Calculated properties

potassium hexafluoroyttrate (P2₁/c); r2SCANh; highest phonon at Γ with LO-TO splitting: 474 cm⁻¹
chalcopyrite copper gallium disulfide; r2SCAN, harmonic; highest phonon at Γ with LO-TO splitting: 390 cm⁻¹
YAG (yttrium aluminum garnet); r2SCAN+D4; highest phonon at Γ with LO-TO splitting: 874 cm⁻¹
ruthenium(IV) oxide (P4₂/mnm); B3LYP; highest phonon at Γ with LO-TO splitting: 756 cm⁻¹
hcp Zn (P63/mmc); r²SCAN (remark: the same as without the splitting, since it has no polar mode); highest phonon at Γ with LO-TO splitting: 151 cm⁻¹
rock salt rubidium iodide; r2SCAN+D3; highest phonon at Γ with LO-TO splitting: 105 cm⁻¹; LO phonon at Γ: 105 cm⁻¹; vs expt.: zone-centre LO phonon = 106 cm⁻¹ (at 77 or 295 K)
Mn3O4 (I41/amd); RPBE; highest phonon at Γ with LO-TO splitting: 612 cm⁻¹
double perovskite barium magnesium tungstate; HSE06+D3; highest phonon at Γ with LO-TO splitting: 855 cm⁻¹
cadmium(II) chloride (R-3m); revPBE+D3; highest phonon at Γ with LO-TO splitting: 230 cm⁻¹
Ti3GeC2 (P63/mmc); rVV10 (remark: the same as without the splitting, since it is a metal in rVV10); highest phonon at Γ with LO-TO splitting: 643 cm⁻¹
beryllium (P6₃/mmc); HSE06+D3 (remark: the same as without the splitting, since it has no polar mode); highest phonon at Γ with LO-TO splitting: 770 cm⁻¹
CuAs2O4 (P42/mbc); r2SCAN+U (remark: with HSE06's ε∞); highest phonon at Γ with LO-TO splitting: 798 cm⁻¹
cubic BAs (F-43m); r2SCAN+rVV10; highest phonon at Γ with LO-TO splitting: 704 cm⁻¹; LO phonon at Γ: 704 cm⁻¹; vs expt.: zone-centre LO phonon = 714 cm⁻¹ (zinc blende, Raman scattering)
cubic barium fluoride; HSEsol; highest phonon at Γ with LO-TO splitting: 347 cm⁻¹; LO phonon at Γ: 347 cm⁻¹; vs expt.: zone-centre LO phonon = 338 cm⁻¹
hcp magnesium metal; BLYP (remark: the same as without the splitting, since it has no polar mode); highest phonon at Γ with LO-TO splitting: 221 cm⁻¹
Nd2Zr2O7 (Fd-3m); r2SCAN+rVV10; highest phonon at Γ with LO-TO splitting: 758 cm⁻¹
tetrapotassium hexaniobate (Pna2₁); GGA-PBEsol; highest phonon at Γ with LO-TO splitting: 922 cm⁻¹
rock salt sodium fluoride (Fm-3m); revPBE; highest phonon at Γ with LO-TO splitting: 373 cm⁻¹; LO phonon at Γ: 373 cm⁻¹; vs expt.: zone-centre LO phonon = 422 cm⁻¹ (single crystal)
Sn₄As₃ (R-3m); r²SCAN (remark: the same as without the splitting, since it is a metal in r²SCAN); highest phonon at Γ with LO-TO splitting: 171 cm⁻¹
yttrium lithium fluoride (I4₁/a); r2SCAN+rVV10; highest phonon at Γ with LO-TO splitting: 599 cm⁻¹
Li₃NiCoMnO₆ (C2); PBEsol, harmonic, on the crystal relaxed again in that; highest phonon at Γ with LO-TO splitting: 624 cm⁻¹
vanadium aluminum carbide MAX phase (P6₃/mmc); r²SCAN (remark: the same as without the splitting, since it is a metal in r²SCAN); highest phonon at Γ with LO-TO splitting: 700 cm⁻¹
KEuGeS4 (P21); r2SCAN+rVV10, harmonic (remark: the same as without the splitting, since it is a metal in r²SCAN+rVV10); highest phonon at Γ with LO-TO splitting: 408 cm⁻¹
scheelite-type CaMoO4 (I41/a); PBE+D3; highest phonon at Γ with LO-TO splitting: 892 cm⁻¹
calcite-type FeBO3 (R-3c); BLYP; highest phonon at Γ with LO-TO splitting: 1220 cm⁻¹
galena (PbS) (Fm-3m); r2SCAN+D3; highest phonon at Γ with LO-TO splitting: 224 cm⁻¹; LO phonon at Γ: 224 cm⁻¹; vs expt.: zone-centre LO phonon = 212 cm⁻¹ (single crystal, 298 K, infrared reflectivity oscillator fit)
fluorite-type lead(II) fluoride; GGA-PBE; highest phonon at Γ with LO-TO splitting: 309 cm⁻¹; LO phonon at Γ: 309 cm⁻¹; vs expt.: zone-centre LO phonon = 337 cm⁻¹ (β)
stibnite antimony sulfide (Pnma); r²SCAN; highest phonon at Γ with LO-TO splitting: 350 cm⁻¹
silver(I) tungstate (Pnn2); B3LYP; highest phonon at Γ with LO-TO splitting: 904 cm⁻¹
cubic zirconium dioxide (Fm-3m); GGA-PBEsol; highest phonon at Γ with LO-TO splitting: 649 cm⁻¹; LO phonon at Γ: 649 cm⁻¹; vs expt.: zone-centre LO phonon = 680 cm⁻¹ (fluorite)
α-tin; optB88-vdW (remark: the same as without the splitting, since it has no polar mode); highest phonon at Γ with LO-TO splitting: 173 cm⁻¹; vs expt.: zone-centre LO phonon = 200 cm⁻¹ (298 K, semiconducting form)
cubic cobalt monoxide (Fm-3m); B3LYP; highest phonon at Γ with LO-TO splitting: 549 cm⁻¹; LO phonon at Γ: 549 cm⁻¹; vs expt.: zone-centre LO phonon = 552 cm⁻¹ (rock-salt, 298 K, IR reflectance)